When monoclinic In₂AlGaAs₂Sb₂ (Pm) is calculated with DFT-HSE06, the calculated smallest direct gap is 0.588 eV.